When Bi2CdSr2 (Cmc21) is calculated with r2SCAN meta-GGA, the volume is 35.7 Å³ per atom. We ran MS-PBEl on Bi3PdZr2 (P-4m2) and found that its volume is 24.0 Å³ per atom. We ran DFT-LDA on BaNiSe3 (P63/mmc) and found that its volume is 22.6 Å³ per atom. We ran r2SCAN meta-GGA on KNaRbSb (F-43m) and found that its volume is 38.6 Å³ per atom. We ran GAM on Ca2LaO6Ta (R-3) and found that its volume is 14.9 Å³ per atom. When P3S2TeY6 (C2/m) is calculated with HSE06 hybrid DFT, the volume is 23.2 Å³ per atom. When MgPb3SeTe3 (Amm2) is calculated with PET-OMAD-S (machine-learned potential), the volume is 30.7 Å³ per atom. We ran DFT (PBEsol) on Ga2In2S5Se (C2) (uniaxial [100] strain of -3%) and found that its volume is 20.3 Å³ per atom.